RhAuCu14 [Amm2] was studied in r2SCAN, where its unit-cell parameter a equals 8.324 Å, its lattice parameter b equals 5.288 Å and its lattice parameter c equals 8.792 Å.
The (101) surface of NiCu4Al5 [P4/mmm] (11.6 Å film) was studied in r2SCAN, where its work function Φ equals 4.49 eV.
Within r2SCAN+rVV10, the (100) face of monoclinic Cu2Ru3O8 [C2/m] (9.4 Å thick layer) is found to have an E_surf of 0.62 J m-2.
Within HSE06+D3(BJ), a neutral Zr-on-Hf antisite defect (Zr_Hf) (site 1 of 3) in trigonal Hf3Zr2SSe9 [P3m1] (vs. pure elements, 45 atoms/cell) (remark: doubtful: it includes the strain energy of another functional's geometry) is found to have a formation energy E_f of -0.02 eV.